Within r2SCAN meta-GGA, tetragonal (P42/nmc) HfO2 with Ca on 3.12% of the cation sites and compensating vacancies on 1.56% of the O sites (clamped to the polar phase's (111) plane at -1% biaxial strain, in its own lowest orientation, one quasi-random Hf31CaO63 cell) (remark: not checked against measurements; the tetragonal cell is distorted, and is tetragonal only on average) is found to have a calculated band gap (counting any defect levels) of 4.79 eV.
Within r²SCAN+rVV10, tetragonal (P42/nmc) ZrO2 with Sc on 12.5% of the cation sites and F on 6.25% of the anion sites (stress-free, one quasi-random Zr28Sc4O60F4 cell) (remark: not checked against measurements) is found to have a calculated band gap (counting any defect levels) of 4.68 eV.
rock salt GaN with Hf on 6.25% of the cation sites and compensating vacancies on 2.08% of the cation sites (stress-free, one quasi-random Ga44Hf3N48 cell) was studied in HSE06 on r²SCAN+rVV10 geometries (remark: this method missed its lab check), where its calculated band gap (counting any defect levels) equals 1.95 eV.
Within DD-PBE0 on r²SCAN+rVV10 geometries, perovskite-phase KTaO<sub>3</sub> ((001) film at +1% biaxial strain, space group Amm2) (remark: not checked against measurements) is found to have a calculated band gap of 3.86 eV.
Within HSE06 on r²SCAN+rVV10 geometries, w-ZnO (stress-free, uniform polarization reversal through the layered hexagonal structure) is found to have a calculated band gap (at the transition state) of 2.76 eV.
Within r²SCAN+rVV10, antipolar o-Hf<sub>0.5</sub>Zr<sub>0.5</sub>O<sub>2</sub> (Pbca) (ε<sub>xx</sub> = ε<sub>yy</sub> = +1% referred to the polar phase's (001) plane, this phase's own lowest-energy orientation, one SQS realization, Hf<sub>16</sub>Zr<sub>16</sub>O<sub>64</sub>) (remark: not checked against measurements) is found to have a calculated band gap of 4.49 eV.
Within HSE06 on r²SCAN+rVV10 geometries, wurtzite AlN alloyed with Y at 33.3% of the cation sites ((0001) film, in-plane biaxial strain -2%, a single quasi-random Al<sub>32</sub>Y<sub>16</sub>N<sub>48</sub> configuration) (remark: this method missed its lab check) is found to have a calculated band gap (counting any defect levels) of 3.98 eV.
a bilayer van der Waals heterostructure of SnSe<sub>2</sub> on ZrSe<sub>2</sub> with parallel AbC BcA stacking (atomic planes listed from the bottom, A/B/C for anions, layers strained to share one in-plane unit cell) was studied in optB86b-vdW (remark: not checked against measurements), where its calculated band gap equals 0.36 eV.